The (100) facet of SrCu2SiS4 in I-42m (film 9.2 angstroms in thickness) was studied in DFT-HSE06, where its surface energy σ equals 0.4 J/m2.
Within r2SCAN+SOC, the (100) facet of Ba2Cu2Cd2S5 in C2/m (film 19.9 angstroms in thickness) (remark: doubtful: it includes the strain energy of another functional's geometry) is found to have a surface energy σ of 0.5 J/m2.
Within PET-OMAD-S (machine-learned potential), the (10-10) surface of La3Pd2CuIn3 in P-62m (13.2 Å film) is found to have a surface energy σ of 1.0 J/m2.
The (101) surface of BaMg2Bi2 in I4/mmm (17.6 Å film) was studied in DFT-r2SCAN, where its surface energy σ equals 0.5 J/m2.
Within HSEsol+SOC, the (100) facet of BiSO in I4/mmm (film 3.9 angstroms in thickness) (remark: doubtful: it includes the strain energy of another functional's geometry) is found to have a surface energy σ of 0.3 J/m2.
Within DFT-PBEsol, the (11-20) facet of Ru7Co in P-6m2 (film 5.4 angstroms in thickness) is found to have a surface energy σ of 3.7 J/m2.
Within PET-MAD-S 1.6 (machine-learned potential), the (010) facet of Ba2Ag2Sn in C2/c (film 6.3 angstroms in thickness) is found to have a surface energy σ of 0.6 J/m2.
The (100) surface of In2GaTe2Se in Imm2 (8.4 Å film) was studied in DFT-r2SCAN, where its surface energy σ equals 0.3 J/m2.
Within DFT-PBEsol, the (001) surface of YAgS2 in P-421m (12.2 Å film) is found to have a surface energy σ of 0.6 J/m2.
The (010) surface of Nb2IrPdSi2 in Pmc21 (7.3 Å film) was studied in MACE-MPA-0 (machine-learned potential), where its surface energy σ equals 2.3 J/m2.
The (010) facet of Cs2BaCd2Te4 in C2/m (film 9.4 angstroms in thickness) was studied in PBEsol+D3(BJ) (remark: doubtful: it includes the strain energy of another functional's geometry), where its surface energy σ equals 0.6 J/m2.
Within HISS, the (010) facet of ScAgF4 in P21/c (film 10.3 angstroms in thickness) (remark: doubtful: it includes the strain energy of another functional's geometry) is found to have a surface energy σ of 0.5 J/m2.